Calculated properties

Calculations on Os incorporated on the Si sublattice (Os_Si) in 4H-CSi (P6_3mc, no. 186) (4H polytype, charge -1, spin 1/2, on the hexagonal site of Si, about Cs symmetry, nucleus: C with 3 Si at 1.83 to 1.84 Å and 1 Os at 2.06 Å, 2.06 Å from the atom with the most spin) with DD-PBE0 on HSE06 geometries yield an isotropic ¹³C hyperfine coupling constant of 5.34 MHz, a dipolar part of the ¹³C hyperfine interaction, (A∥ − A_iso)/2 of 4.93 MHz and a Voronoi spin population of the atom of 0.060 electrons.